Calculated properties

Ag$_{2}$Br$_{3}$Cs (space group #71)
functional: SevenNet-0+D3(BJ) (machine-learned potential)
G$_{VRH}$: 7.34 GPa
E$_{Hill}$: 20.04 GPa
Poisson's ratio ν$_{H}$ in the Hill approximation: 0.365
longitudinal wave velocity of the polycrystalline aggregate: 2.591 km s⁻¹
transverse sound velocity v$_{t}$ of the polycrystalline aggregate: 1.193 km s⁻¹
Debye temperature from elastic wave velocities: 126.6 K

Ga3Bi3Te4Se2 (space group P-1)
functional: GGA-PBEsol
G$_{VRH}$: 27.43 GPa
E$_{Hill}$: 66.92 GPa
highest Γ-point phonon frequency of the simulation cell: 125.5 1/cm
mixing energy relative to GaBiTe$_{2}$ and GaBiSe$_{2}$ in the R$\bar{3}$m structure: 12.58 meV/atom
Poisson's ratio ν$_{H}$ in the Hill approximation: 0.220
longitudinal wave velocity of the polycrystalline aggregate: 3.210 km s⁻¹

Mo$_{6}$NiRh (space group #200)
functional: MACE-MPA-0 (machine-learned potential)
G$_{VRH}$: 86.00 GPa
E$_{Hill}$: 234.0 GPa
elastic constant C$_{11}$: 444.1 GPa
elastic constant C$_{12}$: 197.1 GPa
elastic constant C$_{44}$: 67.26 GPa
Poisson's ratio ν$_{H}$ in the Hill approximation: 0.360

W2Te3Se (space group Cm)
functional: rVV10
G$_{VRH}$: 29.38 GPa
E$_{Hill}$: 71.53 GPa
highest Γ-point phonon frequency of the simulation cell: 249.2 1/cm
mixing energy relative to WSe$_{2}$ and WTe$_{2}$ in the P63/mmc structure: 14.69 meV/atom
Poisson's ratio ν$_{H}$ in the Hill approximation: 0.217